Computed values

Calculations on Hg2Se in No. 166 with r²SCAN with spin-orbit coupling yield an electronic band gap (r2SCAN meta-GGA, SOC included) of 0.00 eV.
With r²SCAN with spin-orbit coupling, we obtain for PoTeSe in No. 156 an electronic band gap (r2SCAN meta-GGA, SOC included) of 0.00 eV.